Within HSE06 + spin-orbit coupling, InSbS<sub>4</sub> (space group P2/m, #10) is found to have a Seebeck coefficient S (undoped, DOS scattering, 600 K) of -539 uV/K and a Seebeck coefficient S (undoped, DOS scattering, 900 K) of -479 uV/K.

Within r²SCAN+rVV10, Ca4MgSe5 (space group R-3m) is found to have a minimum magnesium–selenium bond distance d<sub>min</sub> of 2.80 Å and a minimum calcium–selenium bond distance d<sub>min</sub> of 2.93 Å.